At the PBEsol (partly with r²SCAN force constants) + T-matrix and Boltzmann transport level, a substitutional scandium impurity at the indium site (Sc(In)) in indium gallium zinc oxide [R3m] (ordered crystal model, 1E20/cm3 uncharged defects, 300 K, relaxation-time approx.) (remark: the same calculation in r2SCAN missed its lab check; the real, disordered material conducts heat much less well) shows a phonon mean free path at 50% cumulative thermal conductivity of 180 nm.